hydroxylated wurtzite ZnO(0001), with 5.6 bridging OH per nm², Zn atom (in C2H5OZn; bonded to O, and to 2 O of the surface) of the adsorbed product of the step O-ZnEt* + N2O → O-Zn(OEt)* + N2 (earlier: ZnEt2 binds at O-H and loses Et as C2H6), coverage 0.92 per nm² by r2SCAN ΔSCF on r2SCAN+rVV10 geometries (remark: its lab check passed, but had no case like this; the slab has an unscreened polarization field; the slab's own field lowers the top's lines by roughly 0.2 eV against the substrate's; its calibration, in a metal, may not carry over; the product may have lower forms) => Zn 2p3/2 core-level binding energy (CLBE, from the surface's pre-adsorption vacuum level, aligned to one measured peak) 1024.77 eV